1. substitutional nitrogen impurity (N_O) in amorphous InGaZnO₄ prepared by melt quenching at 270 K/ps, at an O site originally bonded to Zn at 1.87 Å, Zn at 1.98 Å, In at 2.08 Å, In at 2.22 Å: DD-PBE0 (remark: a learned potential made the glass; not checked against measurements, and a related check on crystals missed; a single hole may be bound too weakly; one site in one model) transition level below conduction band (0/-1) 1.41 eV, transition level above valence band (0/-1) 1.88 eV